Simulation summary

formula, case, theory, remark, result
reaction RhCp(CO)* → Rh(Cp)* + CO* on Rh(111), -, harmonic transition-state theory on optB88-vdW//rev-vdW-DF2, "the same calculation in rev-vdW-DF2 missed its lab check on barriers; an adsorbate's ring lies on the surface, and has nearly left its metal", log10 of the forward rate coefficient in s⁻¹ at 200 °C 11.4; log10 of the forward rate coefficient in s⁻¹ at 300 °C 11.8; log10 of the forward rate coefficient in s⁻¹ at 400 °C 12.1
decomposition of SiClI* into SiI* and Cl* over the Mo/Si-terminated (110) facet of MoSi2 in its tetragonal phase, -, harmonic transition-state theory on RPBE//rev-vdW-DF2, -, "log10 of the forward rate coefficient in s⁻¹ at 200 °C 9.0; log10 of the forward rate coefficient in s⁻¹ at 300 °C 9.6; log10 of the forward rate coefficient in s⁻¹ at 400 °C 10.1; log10(k_rev/s⁻¹) at 300 °C, per site at unit coverages 7.5"
formation of RuCl(CO)3* and CH3C(CH2)CH3* from Ru(CH3C(CH2)CH3)Cl(CO)3* on RuAl(110) terminated by both Al and Ru atoms, -, harmonic transition-state theory on r²SCAN+rVV10//rev-vdW-DF2, "the same calculation in rev-vdW-DF2 missed its lab check on barriers; a ligand is bound by another atom than usual; the barrier may be far too high, as the path may not begin at the reactant's lowest pose; the slab's lower magnetic state isn't used", log10 of the forward rate coefficient in s⁻¹ at 200 °C -1.5; log10 of the forward rate coefficient in s⁻¹ at 300 °C 1.4; log10 of the forward rate coefficient in s⁻¹ at 400 °C 3.4
the reaction Al(CH2CHCH2)I2* → AlI2* + CH2CHCH2* on Al-terminated NiAl(100), -, harmonic transition-state theory on r²SCAN+rVV10//rev-vdW-DF2, the same calculation in rev-vdW-DF2 missed its lab check on barriers, log10 of the forward rate coefficient in s⁻¹ at 200 °C 8.1; log10 of the forward rate coefficient in s⁻¹ at 300 °C 8.9; log10 of the forward rate coefficient in s⁻¹ at 400 °C 9.4; log10 of the reactive sticking probability at 300 °C 0.0
reaction AlH3(N(CH3)3)* → AlH3* + N(CH3)3* on Al-terminated θ-CuAl2(001) precovered with 1.1 hfac per nm², "1.83 nm² cell, hfac: hexafluoroacetylacetonate", harmonic transition-state theory on rev-vdW-DF2, "this method missed its lab check on clean surfaces' barriers; the saddle has no imaginary mode on a rigid slab; may be too fast, as any rise to the separated fragments isn't counted", "log10 of the forward rate coefficient in s⁻¹ at 200 °C 3.0; log10 of the forward rate coefficient in s⁻¹ at 300 °C 4.8; log10 of the forward rate coefficient in s⁻¹ at 400 °C 6.1; base-10 logarithm of the reaction probability per incident gas molecule at 300 °C, if not blocked by the layer 0.0"
Ni(CH2CHCH2)2(ads) → Ni(CH2CHCH2)(CH2CHCH)(ads) + H(ads) over H-precovered (2.6 per nm²) Ni/Si-terminated NiSi(111), supercell area of 1.16 nm², harmonic transition-state theory on optB88-vdW//rev-vdW-DF2, "the same calculation in rev-vdW-DF2 missed its lab check on clean surfaces' barriers; the layer rearranges into a higher form than its reference, and a lower one may exist; may be too fast, as any rise to the separated fragments isn't counted", "log10 of the forward rate coefficient in s⁻¹ at 200 °C 3.5; log10 of the forward rate coefficient in s⁻¹ at 300 °C 5.1; log10 of the forward rate coefficient in s⁻¹ at 400 °C 6.2; base-10 logarithm of the reaction probability per incident gas molecule at 300 °C, if not blocked by the layer 0.0"
"CHCHCHCHCCHCH(ads) → CHCHCHCHC(ads) + C2H2(ads) on η2-phase CuAl(001), Al/Cu-terminated, Miller indices referred to axes b < c < a", -, harmonic transition-state theory on r²SCAN+rVV10//rev-vdW-DF2, "the same calculation in rev-vdW-DF2 missed its lab check on barriers; the surface itself rearranges; only an estimate, as no saddle converged", "log10 of the forward rate coefficient in s⁻¹ at 200 °C -4.8; log10 of the forward rate coefficient in s⁻¹ at 300 °C -1.6; log10 of the forward rate coefficient in s⁻¹ at 400 °C 0.7; log10(k_rev/s⁻¹) at 300 °C, per site at unit coverages 1.4"
surface reaction SiH2Cl2* → SiH2Cl* + Cl* on the silicon-terminated (111) face of C54-phase TiSi2 at an initial C6H6 coverage of 1.7 per nm², supercell area of 1.82 nm², harmonic transition-state theory on rev-vdW-DF2, this method missed its lab check on clean surfaces' barriers; it may split as it lands; the saddle has no imaginary mode on a rigid slab, log10 of the forward rate coefficient in s⁻¹ at 200 °C 10.2; log10 of the forward rate coefficient in s⁻¹ at 300 °C 10.7; log10 of the forward rate coefficient in s⁻¹ at 400 °C 11.0
the reaction HfCp2Cl2* + H* → HfCp2Cl* + HCl* on Si-terminated HfSi(210) (axes b < c < a), -, harmonic transition-state theory on optB88-vdW//rev-vdW-DF2, "the same calculation in rev-vdW-DF2 missed its lab check on barriers; freeing the products takes more than this barrier; no saddle, and the path may rise further; a reactant or product has no intact minimum", "log10 of the forward rate constant in s⁻¹ at 200 °C, per site at unit coverages -4.1; log10 of the forward rate constant in s⁻¹ at 300 °C, per site at unit coverages -1.0; log10 of the forward rate constant in s⁻¹ at 400 °C, per site at unit coverages 1.2"
dissociation step c-CH(O)CHCHCHCH(ad) → c-C5H5(ad) + O(ad) on iridium (100), -, harmonic transition-state theory on rev-vdW-DF2, this method missed its lab check on barriers, "log10 of the forward rate coefficient in s⁻¹ at 200 °C 7.4; log10 of the forward rate coefficient in s⁻¹ at 300 °C 8.5; log10 of the forward rate coefficient in s⁻¹ at 400 °C 9.2; log10(k_rev/s⁻¹) at 300 °C, per site at unit coverages 0.3"
the reaction SiH3Cl* → SiH2Cl* + H* on Ni-terminated δ-Ni2Si(100) (axes b < a < c) precovered with 13.4 Si per nm², 1.05 nm² cell, harmonic transition-state theory on rev-vdW-DF2, this method missed its lab check on clean surfaces' barriers; the surface itself rearranges, "log10 of the forward rate coefficient in s⁻¹ at 200 °C 6.5; log10 of the forward rate coefficient in s⁻¹ at 300 °C 7.4; log10 of the forward rate coefficient in s⁻¹ at 400 °C 8.0; log10(k_rev/s⁻¹) at 300 °C, per site at unit coverages -2.9; log10 of the reactive sticking probability at 300 °C -4.4"
"elementary step Al(CH3CH(CH2)CH3)3F(ads) → Al(CH3CH(CH2)CH3)3(ads) + F(ads) on ZrAl3(110) (D0₂₃ structure, Al termination)", -, harmonic transition-state theory on r²SCAN+rVV10//rev-vdW-DF2, "the same calculation in rev-vdW-DF2 missed its lab check on barriers; only an estimate, as no saddle converged; a reactant or product has no intact minimum", log10 of the forward rate coefficient in s⁻¹ at 200 °C 2.9; log10 of the forward rate coefficient in s⁻¹ at 300 °C 4.6; log10 of the forward rate coefficient in s⁻¹ at 400 °C 5.9